Calculated properties

[HSE06+D3] Sc2H2FBr3 [P3m1]: volume = 17 Å³/atom
[DFT (r2SCAN)] MgSnS3 [C2/c]: density = 3.465 g/cm³, mean distance to the nearest neighbour = 2.415 Å, lattice constant a = 12.38 Å, lattice constant b = 11.41 Å, lattice constant c = 6.624 Å, β of the conventional cell = 101.5 °
[rev-vdW-DF2] GaSCl [P3m1]: energy relative to the R3m structure = 1.36 meV/atom
[DFT (r2SCAN)] Fe15Mn [Pm-3m]: density of states within about 0.4 eV of the Fermi level = 0.794 states/eV per atom, spin polarisation near the Fermi level = -64.72 %, largest spin moment on one atom = 3.488 μB
[RPA@r2SCAN] titanium carbide (TiC) [Cmmm]: formation energy = -0.1 eV/atom [experimental value: TiC (Fm-3m): formation enthalpy -0.9566 eV/atom (298 K)]
[DFT (r2SCAN)] copper(II) hexafluorozirconate (CuZrF6) [P-31c]: volume = 13 Å³/atom
[DFT-PBEsol] Fe2LaBaO5 [P4/mmm], ferromagnetic (001) planes stacked antiferromagnetically: density of states within about 0.2 eV of the Fermi level = 0.802 states/eV per atom, spin polarisation near the Fermi level = 5.55 %, largest spin moment on one atom = 3.242 μB, energy relative to the ferromagnetic start = 31.29 meV per Fe atom
[DFT (r2SCAN)] GaAlBP3 [Cm]: electron effective mass = 0.36 m_e
[hybrid DFT (HSE06)] LaAlTiO5 [C2/c]: computed smallest direct gap = 5.409 eV, hole mass (harmonic mean over directions) = 3.272 m_e
[hybrid DFT (HSE06)] magnesium metasilicate post-perovskite, [100] axis strained by +2.4%, remaining dimensions unchanged: computed band gap = 6.7 eV [experimental value: unstrained MgSiO3 (enstatite, Pbca): band gap 8.8 eV (300 K, normal-incidence specular reflectance)]
[DFT-PBEsol] Gd2Ag2In [P4/mbm]: bulk modulus = 71 GPa
[DFT-PBEsol] Ga4Ni4Ru3FeMn4 [P-43m], +0.75% uniaxial deformation along [111]: density of states within about 0.4 eV of the Fermi level = 0.695 states/eV per atom, spin polarisation near the Fermi level = 49.49 %, largest spin moment on one atom = 3.016 μB, energy relative to the unstrained cell = 0.666 meV/atom, uniaxial stress, positive in tension = 2.332 GPa
[PBEsol+SOC] CoPt5 [Cmmm]: magnetic moment = 0.5 μB/atom
[DFT (LDA)] Cd2SSe [P3m1]: electron effective mass = 0.07 m_e
[HSE06+D3(BJ)] Sb6SeS5 [P1], at 1 gigapascals: density of states within about 0.4 eV of the Fermi level = 0.063 states/eV per atom
[DFT (r2SCAN)] Sn2Ni2SrBa [Cm], biaxially strained by -0.75% in the (001) plane: volume = 26 Å³/atom